DFT results

compound  space group  system  theory  result
Y12Pd5In  Immm  (110) surface  r2SCAN meta-GGA  surface energy γ 1.1 J/m2
orthorhombic Sc5As4Te(001)  Immm, No. 71  -  DFT-LDA  WF 3.9 eV
rhombohedral Bi3Te4  R-3m, No. 166  -  DFT (PBEsol)  formation energy from the elements -0.2 eV per atom
monoclinic TlNbOI4  C2, No. 5  -  r²SCAN+rVV10  calculated bandgap energy 0.6 eV